First-principles data

| Formula | Case | Method | Remark | Result |
|---|---|---|---|---|
| H_i near the a-HfO₂/1L-MoS₂ interface | 5.9 Å into the amorphous HfO2 from interface 2, bonded to 1 O at charge +1, bonded to 2 Hf at charge -1, Fermi level at the VBM of monolayer MoS2, against H2 molecules | HSE06+D3(BJ) | one site in one model; not converged with the cell's size; not checked against measurements | formation energy (charge +1) -2.72 eV |
| Rh(C₂H₄)Cl₂ adsorbed on the Al/Rh-terminated RhAl(110) surface | - | RPBE//rev-vdW-DF2 | the same calculation in rev-vdW-DF2 missed its lab check; some starts fell apart, so it may be short-lived | formation energy (against Rh(s), CH4(g), HCl(g) and H2(g)) 1.38 eV |
| NHCH₂CH₂N adsorbed on the Al/Ni-terminated NiAl(110) surface | - | r2SCAN+rVV10//rev-vdW-DF2 | the same calculation in rev-vdW-DF2 missed its lab check | formation energy (against NH3(g), CH4(g) and H2(g)) 1.79 eV |
| SiH₂N(C(CH₃)(NCH₃))(CH₃)/Ru(101̄5) | - | RPBE//rev-vdW-DF2 | the same calculation in rev-vdW-DF2 missed its lab check; some starts fell apart, so it may be short-lived | formation energy (against CH4(g), NH3(g), SiH4(g) and H2(g)) 2.97 eV |
| a-InGaZnO (In:Ga:Zn = 3:1:2) with one O atom replaced by N | O site, original bond lengths Ga–O 1.85 Å, Zn–O 2.02 and 2.05 Å, In–O 2.11 Å, E_F at the CBM, referenced to ½N₂ and ½O₂ | r2SCAN meta-GGA | a learned potential made the glass; not checked against measurements, and a related check on crystals missed; a single hole may be bound too weakly; one site in one model | formation energy (charge 0) 4.73 eV |
| interstitial Cl in amorphous InGaZnO4 of low density (5.24 g/cm³) | at a site where it rests at charge -1 as a chloride ion, with Cl bonded to Zn at 2.47 Å, In at 2.64 Å, In at 2.71 Å, Fermi level at the conduction band minimum, against ½Cl2 | HISS | a learned potential made the glass; not checked against measurements; one site in one model | formation energy (charge -1) -1.89 eV |
| one F atom replacing one O atom in amorphous In-Ga oxide (In:Ga atomic ratio 1:5) | on a threefold O site with Ga neighbors at 1.85, 1.85 and 1.89 Å in the pristine host, Fermi energy at the conduction band edge, with respect to ½F₂ and ½O₂ | HSE06 (relaxed in HSE06) | a learned potential made the glass; not checked against measurements; one site in one model; the ion has left its site, so it's more like an interstitial near a neutral vacancy | formation energy (charge -1) 0.75 eV |
| SiHOCH(CH₂N(CH₃)₂)(CH₃) adsorbed on Si-terminated NiSi₂(111) | - | r2SCAN+rVV10//rev-vdW-DF2 | the same calculation in rev-vdW-DF2 missed its lab check | formation energy (against CH4(g), NH3(g), H2O(g), SiH4(g) and H2(g)) 3.29 eV |
| Ti(CH3CH(CH2)CH3)(N(CH3)2)2Cl adsorbed on Al-terminated γ-TiAl(110) | - | optB88-vdW//rev-vdW-DF2 | the same calculation in rev-vdW-DF2 missed its lab check | formation energy (against Ti(s), CH4(g), NH3(g), HCl(g) and H2(g)) 1.57 eV |
| NH₂ adsorbed on the Co/Si-terminated CoSi(100) surface | - | r2SCAN+rVV10//rev-vdW-DF2 | the same calculation in rev-vdW-DF2 missed its lab check; the energy of spin polarization is rev-vdW-DF2's; the slab's lower magnetic state isn't used | formation energy (against NH3(g) and H2(g)) -1.05 eV |
| interstitial H near the a-SiO₂/a-InGaZnO₄ interface | 0.3 Å from interface 2 on the amorphous SiO₂ side, bonded to 1 O when charged +1 and to 1 In + 1 Zn when charged -1, E_F at the valence-band top of amorphous InGaZnO₄, relative to molecular H₂ | HSE06 hybrid DFT | one site in one model; its depth differs with its charge; not checked against measurements | formation energy (charge +1) -3.05 eV |
| interstitial H near the a-Al₂O₃/a-InGa₃Zn₂O₈ interface | 0.6 Å into the amorphous Al2O3 from interface 1, bonded to 1 O at charge +1, bonded to 2 O at charge -1, Fermi level at the VBM of amorphous InGa3Zn2O8, against H2 molecules | r2SCAN meta-GGA | one site in one model; not checked against measurements | formation energy (charge +1) -2.33 eV |